Calculated properties

Calculations on HgN6 in P21/c, monoclinic ((100) plane strained biaxially by +1.5%, remaining dimensions unchanged) with rev-vdW-DF2 yield a directional harmonic mean hole mass ⟨1/mh*⟩⁻¹ of 2.572 mₑ, an E(ε) − E(0) of 0.160 meV per atom and an average in-plane stress (σxx + σyy)/2 (tensile > 0) of 0.326 GPa.

Calculations on Al2K2S3Te in C2, monoclinic with GGA-PBEsol (remark: doubtful) yield a directional harmonic mean hole mass ⟨1/mh*⟩⁻¹ of 1.005 mₑ.